Calculations on V3MoS5Se3 (P3m1) (in the unit cell of W3MoS5Se3) with HSE06+D3(BJ) yield a calculated energy band gap of 0.0 eV.